tetragonal BiCa2Sr2SbO (space group I4mm), p-type carriers
functional: r2SCAN+SOC
remark: The undoped crystal's own electrons and holes change the coefficient by 10 μV/K or more up to 10¹⁸ per cm³ at 900 K, and the second set's often at heavier doping and lower temperature too. Those values hang on the gap, and on giving electrons and holes the same relaxation time. r2SCAN usually makes a gap too narrow. HSE06 gives these bands a gap of 0.90 eV
Seebeck coefficient at 900 K (doping 1e+18 per cm³): 396 μV/K
Seebeck coefficient at 900 K (doping 1e+19 per cm³): 356 μV/K
Seebeck coefficient at 900 K (doping 1e+20 per cm³): 176 μV/K
Seebeck coefficient at 900 K (doping 1e+21 per cm³): 52 μV/K

monoclinic NbBr4 (space group C2/m), free carriers (electrons)
functional: HSE06+SOC
Seebeck coefficient at 900 K (doping 1e+18 per cm³): -720 μV/K
Seebeck coefficient at 900 K (doping 1e+19 per cm³): -522 μV/K
Seebeck coefficient at 900 K (doping 1e+20 per cm³): -325 μV/K
Seebeck coefficient at 900 K (doping 1e+21 per cm³): -131 μV/K

cubic RhAsSe (space group P2_13), free carriers (electrons)
functional: r2SCAN+SOC
remark: The undoped crystal's own electrons and holes change the coefficient by 10 μV/K or more up to 10¹⁹ per cm³ at 900 K, and the second set's often at heavier doping and lower temperature too. Those values hang on the gap, and on giving electrons and holes the same relaxation time. r2SCAN usually makes a gap too narrow. HSE06 gives these bands a gap of 1.47 eV
Seebeck coefficient at 900 K (doping 1e+18 per cm³): -252 μV/K
Seebeck coefficient at 900 K (doping 1e+19 per cm³): -601 μV/K
Seebeck coefficient at 900 K (doping 1e+20 per cm³): -418 μV/K
Seebeck coefficient at 900 K (doping 1e+21 per cm³): -229 μV/K

monoclinic YSeO4F (space group C2/m), free carriers (electrons)
functional: HSE06+SOC
Seebeck coefficient at 900 K (doping 1e+18 per cm³): -687 μV/K
Seebeck coefficient at 900 K (doping 1e+19 per cm³): -489 μV/K
Seebeck coefficient at 900 K (doping 1e+20 per cm³): -298 μV/K
Seebeck coefficient at 900 K (doping 1e+21 per cm³): -136 μV/K

monoclinic Ta2Ba2O7 (space group C2/m), free carriers (electrons)
functional: r2SCAN+SOC
Seebeck coefficient at 900 K (doping 1e+18 per cm³): -558 μV/K
Seebeck coefficient at 900 K (doping 1e+19 per cm³): -361 μV/K
Seebeck coefficient at 900 K (doping 1e+20 per cm³): -174 μV/K
Seebeck coefficient at 900 K (doping 1e+21 per cm³): -44 μV/K

Th(NO3)2(OH)2·2H2O (space group C2/c), electrons
functional: r2SCAN+SOC
remark: The electrons are so heavy that they may hop rather than move in bands, which the calculation assumes
Seebeck coefficient at 900 K (doping 1e+18 per cm³): -783 μV/K
Seebeck coefficient at 900 K (doping 1e+19 per cm³): -584 μV/K
Seebeck coefficient at 900 K (doping 1e+20 per cm³): -386 μV/K
Seebeck coefficient at 900 K (doping 1e+21 per cm³): -187 μV/K

tetragonal ZnMgSi2As4 (space group I-4), free carriers (electrons)
functional: r2SCAN+SOC
Seebeck coefficient at 900 K (doping 1e+18 per cm³): -641 μV/K
Seebeck coefficient at 900 K (doping 1e+19 per cm³): -445 μV/K
Seebeck coefficient at 900 K (doping 1e+20 per cm³): -260 μV/K
Seebeck coefficient at 900 K (doping 1e+21 per cm³): -112 μV/K

monoclinic Nb2CaO6 (space group C2/m), p-type carriers
functional: r2SCAN+SOC
Seebeck coefficient at 900 K (doping 1e+18 per cm³): 849 μV/K
Seebeck coefficient at 900 K (doping 1e+19 per cm³): 650 μV/K
Seebeck coefficient at 900 K (doping 1e+20 per cm³): 453 μV/K
Seebeck coefficient at 900 K (doping 1e+21 per cm³): 262 μV/K

monoclinic SnAgAsTe3 (space group P2_1/m), free carriers (electrons)
functional: r2SCAN+SOC
remark: The undoped crystal's own electrons and holes change the coefficient by 10 μV/K or more up to 10¹⁹ per cm³ at 600 K and up to 10²⁰ at 900 K, and the second set's often at heavier doping and lower temperature too. Those values hang on the gap, and on giving electrons and holes the same relaxation time. r2SCAN usually makes a gap too narrow. HSE06 gives these bands a gap of 0.54 eV
Seebeck coefficient at 900 K (doping 1e+18 per cm³): -110 μV/K
Seebeck coefficient at 900 K (doping 1e+19 per cm³): -151 μV/K
Seebeck coefficient at 900 K (doping 1e+20 per cm³): -244 μV/K
Seebeck coefficient at 900 K (doping 1e+21 per cm³): -111 μV/K

rhombohedral BeK4P2 (space group R-3m), p-type carriers
functional: HSE06+SOC
Seebeck coefficient at 900 K (doping 1e+18 per cm³): 832 μV/K
Seebeck coefficient at 900 K (doping 1e+19 per cm³): 634 μV/K
Seebeck coefficient at 900 K (doping 1e+20 per cm³): 435 μV/K
Seebeck coefficient at 900 K (doping 1e+21 per cm³): 234 μV/K

monoclinic SiP2O7 (space group P2_1/c), free carriers (electrons)
functional: r2SCAN+SOC
Seebeck coefficient at 900 K (doping 1e+18 per cm³): -556 μV/K
Seebeck coefficient at 900 K (doping 1e+19 per cm³): -358 μV/K
Seebeck coefficient at 900 K (doping 1e+20 per cm³): -172 μV/K

low-temperature argyrodite Li6AsS5I, p-type carriers
functional: HSE06+SOC
Seebeck coefficient at 900 K (doping 1e+18 per cm³): 730 μV/K
Seebeck coefficient at 900 K (doping 1e+19 per cm³): 531 μV/K
Seebeck coefficient at 900 K (doping 1e+20 per cm³): 334 μV/K
Seebeck coefficient at 900 K (doping 1e+21 per cm³): 147 μV/K